DFT results

Compound & Space group & Method & Reflectivity (450 nm) [%] & Reflectivity (550 nm) [%] & Reflectivity (633 nm) [%] & Reflectivity (650 nm) [%] \\
\hline
YZrAu$_4$ & P4/mmm & r2SCAN & 49 & 49 & 52 & 51 \\
BaNbS$_4$ & C2/c & r2SCAN+rVV10 & 24 & 23 & 25 & 25 \\
La$_2$Ir$_3$Ge & R$\bar{3}$m & r2SCAN & 52 & 53 & 55 & 56 \\
SrPtSi$_2$ & R$\bar{3}$m & r2SCAN & 30 & 39 & 41 & 43 \\
Mg$_6$PdPt & R$\bar{3}$m & r2SCAN & 67 & 50 & 45 & 50 \\
RhNb3Te6 & P6322 & r2SCAN & 44 & 40 & 41 & 42 \\
W$_3$O$_8$ & Cmmm & r2SCAN+U & 16 & 9 & 13 & 18 \\
ZnGaAl$_2$ & P4/mmm & r2SCAN & 90 & 89 & 85 & 83 \\